Calculated properties

formula & case & functional & remark & result \\
\hline
silicon (100)-(2×1) surface with one OH group and one hydrogen atom per dimer and the groups lined up on one side of the row & band of the rock of CH3 bonded to C (mixed with the N-C stretch of CH2 bonded to C and N; the 2nd highest in wavenumber of 3 such; 3 modes per cell) at the reacting site after the step O-H* + Hf(NEtMe)4 → O-Hf(NEtMe)3* + HNEtMe, 1.2 nm² supercell & DFT (PBEsol) & not checked against measurements; the product may have lower forms; rough, from few k-points & infrared intensity per cell, sum of the two in-plane polarizations 170 km/mol \\
α-cristobalite SiO2(101) slab bearing 4.9 single silanols (≡Si-OH) per square nanometer of surface & band of the Hf-O stretch of O bonded to C and Hf (2 modes per cell) at the reacting site after the step O-H* + Hf(OMe)4 → O-Hf(OMe)3* + MeOH, 1.6 nm² supercell & DFT (PBEsol) & not checked against measurements; the product may have lower forms; less sure, as it couples to atoms that were held; rough, from few k-points & infrared intensity per cell, sum of the two in-plane polarizations 34 km/mol \\
bare α-Al2O3(0001) & band of the antisymmetric C-H stretch of CH3 bonded to N (one mode per cell) at the reacting site after the step SiMe3(NMe2) → SiMe3* + NMe2*, 1.4 nm² cell & DFT (PBEsol) & not checked against measurements; the product may have lower forms & infrared intensity per cell for polarization perpendicular to the surface 3.4 km/mol \\
β-Si3N4(0001) with NH2 and NH coverages of 6.0 and 6.0 nm⁻² & band of the bend of NH bonded to Hf and Si (mixed with the symmetric N-C stretch of CH3 bonded to N; one mode per cell) at the reacting site after the step N-H* + Hf(NMe2)4 → N-Hf(NMe2)3* + HNMe2, 1.5 nm² supercell & DFT (PBEsol) & not checked against measurements; the product may have lower forms & infrared intensity per cell for polarization perpendicular to the surface 140 km/mol \\
hydroxylated (-111)-oriented monoclinic HfO2 surface with 2.3 × 10¹⁴ terminal and 2.3 × 10¹⁴ bridging OH per cm² & band of the antisymmetric deformation of CH3 bonded to Si (6 modes per cell) at the reacting site after the step O-H* + SiMe3(NMe2) → O-SiMe3* + HNMe2, 1.3 nm² supercell & rev-vdW-DF2 & not checked against measurements; the product may have lower forms & infrared intensity per cell for polarization perpendicular to the surface 8.8 km/mol \\